Calculated properties

Within ωB97M-V//ωB97X-D3(BJ), WCl$_2$⁻ formation by electron attachment to gas-phase WHCl$_2$ with loss of a neutral hydrogen atom (remark: not checked against measurements; a ground state's spin is unsure) is found to have a 0 K thermochemical limit for the reaction of 0.86 eV.